Simulation summary

GGA-PBEsol gives orthorhombic calcium zinc oxide CaZnO2 (Pnma) a Debye temperature from elastic wave velocities of 518.4 K.
GGA-PBEsol gives monoclinic cesium gold copper selenide Cs2AuCuSe2 (C2/m) a Debye temperature from elastic wave velocities of 108.6 K.
r²SCAN gives SiC (P42/mnm) a Debye temperature from elastic wave velocities of 1073 K. Experimentally, SiC (3C, F-43m) has a Debye temperature of 1200 K (quoted as acoustic-phonon Debye temperature, approximate).
GGA-PBEsol predicts that triclinic Ga2S2Te2Zn (P1) has a Debye temperature from elastic wave velocities of 249.0 K.
GGA-PBEsol gives MnP-type AsMo (Pnma) a Debye temperature from elastic wave velocities of 423.0 K.
GGA-PBEsol gives orthorhombic CoO3Te (Pnma) (remark: not the ground state) a Debye temperature from elastic wave velocities of 412.6 K.
LDA gives tetragonal sodium silver gallium selenide NaAgGa2Se4 (I-4) a Debye temperature from elastic wave velocities of 170.2 K.
GGA-PBEsol gives V3SiC (Cmcm) a Debye temperature from elastic wave velocities of 690.9 K.
GGA-PBEsol gives Tl2Cu2ZrS4 (C2/m) a Debye temperature from elastic wave velocities of 232.5 K.
GGA-PBEsol predicts that orthorhombic Hf-Pt-Pd compound HfPtPd2 (Cmcm) has a Debye temperature from elastic wave velocities of 319.6 K.
MACE-MPA-0 (machine-learned potential) gives rhombohedral Ti-Co-Ir compound Ti2Co3Ir (R-3m) a Debye temperature from elastic wave velocities of 399.4 K.
GGA-PBEsol predicts that K2PbSnAs2 (P3m1) has a Debye temperature from elastic wave velocities of 186.8 K.
PET-MAD-S 1.6 (machine-learned potential) gives orthorhombic Ga5NP4 (Imm2) a Debye temperature from elastic wave velocities of 453.9 K.
r²SCAN gives orthorhombic N2OTaY (Pmc2_1) a Debye temperature from elastic wave velocities of 429.6 K.
Stillinger-Weber (force field) predicts that monoclinic Cd3Se2Te4Zn3 (Cm) has a Debye temperature from elastic wave velocities of 225.2 K.
GGA-PBEsol predicts that monoclinic barium platinum arsenide Ba6PtAs2 (C2/m) has a Debye temperature from elastic wave velocities of 100.9 K.